When Mg6Rh4ZnCdSi4 [Cm] is calculated with r2SCAN meta-GGA, the mean distance between the rhodium site and the 3 closest atoms is 2.397 Å.